Calculated properties

In-Ga-Zn oxide (amorphous, 1:1:2 metal atomic ratio), O atom (of a hydroxyl; neighbours In at 2.12 Å (which has 5 O), In at 2.17 Å (5 O); H at 0.981 Å; 0.98 Å from the defect) at interstitial H (charge -1; as a hydroxyl; nearest metals In at 2.5 Å, In at 2.6 Å, In at 2.8 Å, Zn at 2.8 Å and Ga at 3.0 Å); r²SCAN (remark: such values missed their lab check; a learned potential made the glass; metals trap two of the electrons, and in HSE06 such forms are almost never as stable as charge +1; includes a lasting rearrangement of the glass); ¹⁷O quadrupole coupling constant (C_Q): 6.12 MHz; asymmetry parameter of the nuclear quadrupole interaction: 0.69
underdense amorphous InGaZnO$_4$ of density 5.53 g/cm³, O atom (bonded to 2 In and 1 Zn at 1.96 to 2.12 Å), melt-quench model no. 8, without defects; LAK on r²SCAN geometries (remark: such values missed their lab check; a learned potential made the glass); ¹⁷O quadrupole coupling constant (C_Q): -3.64 MHz
amorphous indium gallium oxide with an atomic In:Ga ratio of 1:1, O atom (bonded to 3 Ga at 1.81 to 2.05 Å), melt-quench model no. 1, without defects; HSE06 on r²SCAN geometries (remark: such values missed their lab check; a learned potential made the glass); ¹⁷O quadrupole coupling constant (C_Q): 5.25 MHz
In-Ga-Zn oxide (amorphous, 10:1:1 metal atomic ratio), O atom (bonded to 4 In at 2.16 to 2.19 Å), melt-quench model no. 1, without defects; LAK on r²SCAN geometries (remark: such values missed their lab check; a learned potential made the glass); ¹⁷O quadrupole coupling constant (C_Q): -1.35 MHz
In-Ga-Zn oxide (amorphous, 1:3:2 metal atomic ratio), O atom (bonded to 2 Ga and 1 Zn; to 2 Ga and 2 Zn without the defect; 3.94 Å from the defect) at an O vacancy (charge +2; the missing O was bonded to 1 In, 1 Ga and 1 Zn; nearest metals In at 2.2 Å, Ga at 2.5 Å, Zn at 2.7 Å, Zn at 3.0 Å and Ga at 3.8 Å); HSE06 on r²SCAN geometries (remark: such values missed their lab check; a learned potential made the glass; includes a lasting rearrangement of the glass; the sign means little, as η is near 1); ¹⁷O quadrupole coupling constant (C_Q): -4.77 MHz
In-Ga-Zn oxide (amorphous, 4:1:1 metal atomic ratio), O atom (bonded to 2 In and 1 Ga; to 2 In, 1 Ga and 1 Zn without the defect; 3.52 Å from the defect) at interstitial H (charge +1; as a hydroxyl; nearest metals Zn at 2.3 Å, In at 2.6 Å, Ga at 2.7 Å, In at 2.7 Å and In at 2.9 Å); LAK on r²SCAN geometries (remark: such values missed their lab check; a learned potential made the glass; includes a lasting rearrangement of the glass); ¹⁷O quadrupole coupling constant (C_Q): 3.99 MHz
In-Ga-Zn oxide (amorphous, 5:1:3 metal atomic ratio), O atom (bonded to 1 In, 1 Ga and 1 Zn; 2.78 Å from the defect) at interstitial H (charge -1; as a hydroxyl; nearest metals Zn at 2.4 Å, Ga at 2.5 Å, In at 2.6 Å, In at 2.7 Å and In at 2.8 Å); HSE06 on r²SCAN geometries (remark: such values missed their lab check; a learned potential made the glass; metals trap two of the electrons, and in HSE06 such forms are almost never as stable as charge +1); ¹⁷O quadrupole coupling constant (C_Q): 4.73 MHz
amorphous indium gallium oxide with an atomic In:Ga ratio of 1:5, O atom (bonded to 3 Ga; 2.95 Å from the defect) at interstitial H (charge -1; as H on metal; nearest metals Ga at 1.5 Å, Ga at 2.5 Å, In at 2.5 Å, Ga at 3.0 Å and Ga at 3.2 Å); LAK on r²SCAN geometries (remark: such values missed their lab check; a learned potential made the glass; usually not the lowest form at this charge; includes a lasting rearrangement of the glass); ¹⁷O quadrupole coupling constant (C_Q): 5.10 MHz
In-Ga-Zn oxide (amorphous, 5:1:6 metal atomic ratio), O atom (bonded to 3 Zn; 3.59 Å from the defect) at interstitial H (charge -1; as H on metal; nearest metals Zn at 1.7 Å, Zn at 1.8 Å, Zn at 2.7 Å, Zn at 3.1 Å and Zn at 3.2 Å); HSE06 on r²SCAN geometries (remark: such values missed their lab check; a learned potential made the glass; usually not the lowest form at this charge); ¹⁷O quadrupole coupling constant (C_Q): 4.37 MHz
amorphous In-Ga-Zn oxide (In:Ga:Zn = 2:1:1), O atom (bonded to 1 In, 1 Ga and 1 Zn; 3.22 Å from the defect) at an O vacancy holding one H (charge +1; as H on metal; the missing O was bonded to 2 In and 2 Zn; nearest metals Zn at 1.8 Å, Zn at 2.0 Å, In at 2.3 Å, In at 2.6 Å and Ga at 3.4 Å); HSE06 on r²SCAN geometries (remark: such values missed their lab check; a learned potential made the glass); ¹⁷O quadrupole coupling constant (C_Q): 4.61 MHz
non-crystalline Ga$_2$O$_3$, O atom (bonded to 3 Ga; 3.90 Å from the defect) at interstitial H (charge -1; as H on metal; nearest metals Ga at 1.6 Å, Ga at 2.1 Å, Ga at 2.8 Å, Ga at 2.8 Å and Ga at 3.5 Å); r²SCAN (remark: such values missed their lab check; a learned potential made the glass; usually not the lowest form at this charge); ¹⁷O quadrupole coupling constant (C_Q): 4.74 MHz; asymmetry parameter of the nuclear quadrupole interaction: 0.32
In-Ga-Zn oxide (amorphous, 2:2:1 metal atomic ratio), O atom (bonded to 2 In and 1 Ga; 3.36 Å from the defect) at interstitial H (charge +1; as a hydroxyl; nearest metals Ga at 2.2 Å, Ga at 2.5 Å, Ga at 2.7 Å, In at 2.8 Å and Ga at 3.3 Å); HSE06 on r²SCAN geometries (remark: such values missed their lab check; a learned potential made the glass); ¹⁷O quadrupole coupling constant (C_Q): 5.60 MHz
In-Ga-Zn oxide (amorphous, 3:1:2 metal atomic ratio), O atom (bonded to 4 In; 3.30 Å from the defect) at interstitial H (charge +1; as a hydroxyl; nearest metals Zn at 2.3 Å, Zn at 2.5 Å, Zn at 2.5 Å, In at 2.6 Å and In at 2.7 Å); LAK on r²SCAN geometries (remark: such values missed their lab check; a learned potential made the glass; the sign means little, as η is near 1); ¹⁷O quadrupole coupling constant (C_Q): -0.94 MHz
amorphous In-Ga oxide (In:Ga = 1:2), O atom (bonded to 1 In and 2 Ga; 1.80 Å from the defect) at interstitial H (charge +1; as a hydroxyl; nearest metals Ga at 2.3 Å, In at 2.5 Å, In at 2.5 Å, Ga at 2.7 Å and Ga at 2.9 Å); HSE06 on r²SCAN geometries (remark: such values missed their lab check; a learned potential made the glass); ¹⁷O quadrupole coupling constant (C_Q): -4.73 MHz
amorphous gallium zinc oxide with an atomic Ga:Zn ratio of 2:1, O atom (bonded to 1 Ga and 2 Zn at 1.80 to 1.98 Å), melt-quench model no. 1, without defects; r²SCAN (remark: such values missed their lab check; a learned potential made the glass); ¹⁷O quadrupole coupling constant (C_Q): 4.90 MHz; asymmetry parameter of the nuclear quadrupole interaction: 0.43
In-Ga-Zn oxide (amorphous, 3:1:1 metal atomic ratio), O atom (bonded to 2 In and 2 Ga; 3.98 Å from the defect) at interstitial H (charge -1; as a hydroxyl; nearest metals In at 2.7 Å, In at 2.7 Å, In at 2.9 Å, In at 3.0 Å and Ga at 3.0 Å); r²SCAN (remark: such values missed their lab check; a learned potential made the glass; metals trap two of the electrons, and in HSE06 such forms are almost never as stable as charge +1); ¹⁷O quadrupole coupling constant (C_Q): 2.86 MHz; asymmetry parameter of the nuclear quadrupole interaction: 0.49